Crystal	Symmetry	Theory	Average volume per atom [Å^3/atom]
Y5N	R-3m	GGA-PBEsol	25.6